First-principles data

At the r2SCAN with HSE06 band edges level, a fluorine-for-oxygen substitution in K4Nb8SiO18(PO4)4 (space group P-4m2) (Wyckoff position 2g (0, 0.5, 0.75), chemical potential limit giving the lowest defect formation energy) (remark: further charges may be stable; By its imaginary polar vibration the perfect crystal would distort at 0 K, and these numbers are for the undistorted form) shows a formation energy with Fermi level at valence band top (charge 0) of 0.19 eV.
At the r2SCAN+rVV10 level, TiIrSe4 (space group C2/m) shows a quadrupole coupling size (Ir) of 288 MHz and a highest NQR line (Ir) of 144 MHz.
At the r2SCAN with HSE06 band edges level, a scandium-for-hafnium substitution in Ag2HfF6 (space group P-62m) (growth conditions giving the lowest defect formation energy) (remark: further charges may be stable) shows a formation energy with Fermi level in mid gap of -0.35 eV.
According to r2SCAN+rVV10, ZnInAsSe (space group R3m) has a rms displacement along one axis at 298 K (Zn) of 0.123 Å, a rms displacement along one axis at 298 K (In) of 0.118 Å, a rms displacement along one axis at 298 K (As) of 0.111 Å and a rms displacement along one axis at 298 K (Se) of 0.105 Å.
According to DFT (r2SCAN), LaPtSn2 (space group Cmcm) has a field gradient Vzz (Pt) of 5.14 ×10²¹ V/m² and a field gradient's asymmetry (Pt) of 0.84.
At the AM05 level, MgCu2 (space group Fd-3m) shows an elastic constant C33 of 146 GPa, an elastic constant C44 of 50.5 GPa and an elastic constant C66 of 50.5 GPa. As measured, it has a C44 of 42.3 GPa.
At the DFT (r2SCAN) level, Sr3PtSn2 (space group Pnma) shows a field gradient Vzz (Pt) of 30.0 ×10²¹ V/m² and a field gradient's asymmetry (Pt) of 0.43.
At the r2SCAN + SOC level, quaternary Heusler MnFeCoGa (space group F-43m) shows an orbital moments (spins along [110], Ga) of 0.002 μB.